Simulation summary

With MACE-MPA-0 (machine-learned potential), we obtain for SiO$_{2}$ (space group Ama2) (+2% biaxial strain in the (100) plane, other dimensions held) a total energy per atom referenced to zero strain of 2.557 meV atom⁻¹ and a mean biaxial stress (tension positive) of 1.333 GPa.